Calculated properties

Task: estimate the transition-state theory on rev-vdW-DF2//r2SCAN+rVV10 result for the reaction MoOCl3* + H2 → MoHOCl2* + HCl on methylated amorphous SiO2 model of SiOCH (2.8 × 10¹⁴ Si-CH3/cm², 1.4 × 10¹⁴ OH/cm²) following chemisorption by O-H* + MoOCl4 → O-MoOCl3* + HCl (10 Pa gas pressure, 1.45 nm² cell) (remark: not checked against measurements; one patch of a glass that a learned potential made; the reference surface relaxed to a lower form; the slab may have a lower form).
Answer: Ea(from adsorbed state, 250 °C) in the Arrhenius rate law 1.17 eV, common logarithm of the forward reaction rate coefficient (per second, from the adsorbed state) at 250 °C -1.4, log10 of the back-reaction rate constant in s⁻¹ at 250 °C 7.1 and log10 of the reactive uptake coefficient at 250 °C -13.9